AsGa$_3$P$_2$ (space group Cmc2$_1$) by MACE-MPA-0+D3(BJ) (machine-learned potential) → mean atomic volume 21.2 Å^3/atom
2H-WTe2 (space group P63/mmc), sheet, 4 layers by rev-vdW-DF2 → VBM depth below vacuum 4.84 eV